DFT results

At the DFT-r2SCAN level, B1 Ir2 Zn2(0 0 1) (space group #63) (Zn-terminated, with IrZnB beneath) shows a work function of 4.63 eV.
At the DFT-r2SCAN level, Gd3 O1 Sc1(1 1 1) (space group #221) (Gd3Sc-terminated, with O beneath) shows a work function of 3.61 eV.
At the DFT-r2SCAN level, Co2 Ho1 In1(1 0 0) (space group #51) (terminated by half a plane of Co, with HoCoIn beneath) shows a work function of 3.91 eV.
According to DFT-r2SCAN, Au1 Ga5 Sc3(11-21) (space group #189) (AuGa-terminated, with Sc beneath) has a work function of 4.42 eV.
According to DFT-r2SCAN, Mg1 O6 Ru2(1 0 1) (space group #136) (O-terminated, with RuO beneath) has a work function of 6.41 eV.
At the r2SCAN+rVV10 level, Bi10 Ca11(0 0 1) (space group #139) (Bi-terminated, with 4 Ca beneath) shows a work function of 3.54 eV.
According to DFT-r2SCAN, In4 Pt1 Rh1(0 0 1) (space group #123) (Pt-terminated, with 2 In beneath) has a work function of 4.58 eV.
According to DFT-r2SCAN, Ca1 Pd2 Si2(0 0 1) (space group #139) (terminated by half a plane of Ca, with Si beneath) has a work function of 2.46 eV.
According to DFT-r2SCAN, the (001) surface of Ag3Zn5 (space group Cmmm) (ending in AgZn3 over Ag2Zn2) has a work function of 4.51 eV.
According to DFT-r2SCAN, Al1 N2 Zr3(10-10) (space group #194) (terminated by 0.5 Al (out of AlZr), with Zr (out of ZrN), N (out of ZrN), Al0.5Zr (out of AlZr) and ZrN beneath) has a work function of 3.34 eV.
At the DFT-r2SCAN level, In1 P1 Pt5(1 0 0) (space group #123) (Pt2In-terminated, with Pt3P beneath) shows a work function of 4.65 eV.
At the DFT-r2SCAN level, Ga1 Nb5(1 1 0) (space group #65) (Ga-terminated, with Nb beneath) shows a work function of 4.44 eV.
At the DFT-r2SCAN level, the (100) surface of Co5Ni2 (space group C2/m) (ending in half a plane of Co over Ni, Co and Co) shows a work function of 4.39 eV.
According to DFT-r2SCAN, the (10-11) surface of Ti4AlC3 (space group P63/mmc) (ending in Ti over C (out of TiC), Al, Ti, Ti, Ti, C, C, TiC, Ti, Al, C and Ti) has a work function of 3.45 eV.
According to DFT-r2SCAN, perovskite-type CeRh3B(1 1 0) (CeRhB-terminated, with 2 Rh beneath) has a work function of 2.64 eV.
At the DFT-r2SCAN level, Al18 Mg3 V2(1 1 1) (space group #227) (terminated by 3 Al, with Mg3V beneath) shows a work function of 4.18 eV.
At the DFT-r2SCAN level, Ru2 Y1 Zn20(1 1 1) (space group #227) (Y-terminated, with 3 Zn beneath) shows a work function of 3.25 eV.
At the DFT-r2SCAN level, the (100) surface of UFe8Al4 (space group I4/mmm) (ending in Al over Fe) shows a work function of 4.30 eV.
According to DFT-r2SCAN, the (10-10) surface of SrGaGe (space group P63/mmc) (ending in 0.5 Sr (out of 2 Sr) over Ga (out of GaGe), Ge (out of GaGe), 1.5 Sr (out of 2 Sr) and GaGe) has a work function of 3.00 eV.
According to DFT-r2SCAN, the (111) surface of Heusler ScPd2Sn (space group Fm-3m) (ending in half a plane of Sn over Pd) has a work function of 4.65 eV.
At the DFT-r2SCAN level, Ru3 Sc2 Ta1(1 3 0) (space group #65) (terminated by half a plane of Ru, with Sc2Ta beneath) shows a work function of 3.69 eV.
At the DFT-r2SCAN level, Al2 C1 Nb3(1 1 0) (space group #213) (terminated by 2 Nb, with 2 Al beneath) shows a work function of 4.06 eV.
At the DFT-r2SCAN level, Al3 Ca2 Ni1(10-11) (space group #194) (Al-terminated, with Ni beneath) shows a work function of 3.65 eV.
At the DFT-r2SCAN level, Co1 Ga3 Rh4(0 1 1) (space group #47) (terminated by half a plane of CoRh, with RhGa beneath) shows a work function of 4.17 eV.